With r2SCAN+D3(BJ), we obtain for C$_8$H$_9$NOS in #2 (remark: doubtful) a conduction-band effective mass of 3.44 m₀. With r2SCAN+D3(BJ), we obtain for C5H13Cl3N2Zn in P21 (at 2 GPa) a conduction-band effective mass of 1.26 m₀. Calculations on Ge1 Na1 P1 in #160 with HSE06 yield a conduction-band effective mass of 0.28 m₀. Calculations on C$_{18}$H$_{16}$N$_2$O$_4$ in #2 (biaxial ε$_∥$ = -1%, (100) plane) with r2SCAN+D3(BJ) (remark: doubtful) yield a conduction-band effective mass of 3.00 m₀. With HISS, we obtain for C12H12Cl4N2Ni in P-1 (on the lattice of C12H12Cl4N2Pd) a conduction-band effective mass of 1.12 m₀. With HSE06, we obtain for As2 O6 Pb1 in #162 (constrained to the PbV$_2$O$_6$ lattice) a conduction-band effective mass of 0.37 m₀. With r2SCAN, we obtain for α-cadmium diphosphide (at 3 gigapascals) a conduction-band effective mass of 0.49 m₀. Calculations on C$_{32}$H$_{30}$O$_8$S$_2$ in #2 (at 2 gigapascals) with LDA (remark: doubtful) yield a conduction-band effective mass of 3.65 m₀. Calculations on Br4 C4 S3 in #2 (biaxial ε$_∥$ = -1.5%, (010) plane) with LDA (remark: doubtful) yield a conduction-band effective mass of 1.63 m₀. Calculations on B2 C8 Hg1 N8 in #164 with HLE16 yield a conduction-band effective mass of 1.67 m₀. With r2SCAN, we obtain for La1 Na1 O6 Zr2 in #123 (remark: doubtful) a conduction-band effective mass of 0.62 m₀. With r2SCAN, we obtain for Mg2HgZn2Te5 in I-4m2 a conduction-band effective mass of 0.13 m₀. With GLLB-SC, we obtain for B4 C1 Cl6 O1 in #160 (at 1.5 gigapascals) a conduction-band effective mass of 3.41 m₀. With r2SCAN, we obtain for Mg6 S5 Te1 in #146 a conduction-band effective mass of 0.27 m₀. Calculations on S3 Se3 Sn2 Zr1 in #146 with r2SCAN+rVV10 yield a conduction-band effective mass of 0.54 m₀. With PBEsol+D3, we obtain for C$_6$H$_3$Cl$_2$NO$_2$ in #11 a conduction-band effective mass of 2.58 m₀. Calculations on Ag2 As2 Cs3 K1 in #6 with HSE06 yield a conduction-band effective mass of 0.32 m₀. With PBEsol, we obtain for Si3CSe8 in C2 a conduction-band effective mass of 0.82 m₀. Calculations on Mg2 O3 Se2 Zn3 in #1 with HSE06 yield a conduction-band effective mass of 0.20 m₀. Calculations on Br1 C1 N1 in #59 with HSE06+D3 yield a conduction-band effective mass of 0.67 m₀. Calculations on wurtzite gallium(III) phosphide (+3.38% [1$\bar{1}$00]/[11$\bar{2}$0] shear strain) with LDA (remark: doubtful) yield a conduction-band effective mass of 0.33 m₀. In the lab, GaP (F-43m) shows an electron mass of 0.25 m_e (n-type, cyclotron mass, B along [100], pulsed-field cyclotron resonance). With r2SCAN, we obtain for RbNaCu2H4 in F-43m a conduction-band effective mass of 0.52 m₀. With HSE06+D3, we obtain for C$_6$H$_4$F$_4$I$_2$N$_2$ in #2 (remark: doubtful) a conduction-band effective mass of 5.29 m₀. Calculations on C$_{16}$H$_{22}$N$_2$O$_4$S in #1 (at 4 gigapascals) with rVV10 yield a conduction-band effective mass of 0.77 m₀. Calculations on C$_6$H$_8$As$_2$ in #14 with HLE17 yield a conduction-band effective mass of 0.51 m₀. With PBEsol, we obtain for InNbO$_4$ (indium niobate) in #13 (uniaxial strain ε = -0.8% along [100]) a conduction-band effective mass of 1.11 m₀. With AM05, we obtain for Ge1 O4 Si1 in #113 a conduction-band effective mass of 0.36 m₀. With r2SCAN, we obtain for wolframite nickel(II) tungstate (at 8 gigapascals) a conduction-band effective mass of 0.99 m₀. With HSE06, we obtain for In8 P7 Sb1 in #115 a conduction-band effective mass of 0.07 m₀. With SG4, we obtain for PF3 in Ama2 (at 4 GPa) (remark: doubtful) a conduction-band effective mass of 2.49 m₀. Calculations on Br1 Cl3 Ta1 in #12 with M06-SX yield a conduction-band effective mass of 2.10 m₀. Calculations on O6 Sn1 Sr1 Zr2 in #146 (at 16 gigapascals) with HSE06 yield a conduction-band effective mass of 0.65 m₀.